Simulation summary

compound  case  theory  600 K Seebeck coefficient when doped to 1e+18 carriers per cubic centimeter [uV/K]  600 K Seebeck coefficient when doped to 1e+19 carriers per cubic centimeter [uV/K]  600 K Seebeck coefficient when doped to 1e+20 carriers per cubic centimeter [uV/K]
2H-CuGaO<sub>2</sub>  negative charge carriers (e⁻)  r²SCAN with spin–orbit coupling  -492  -297  -126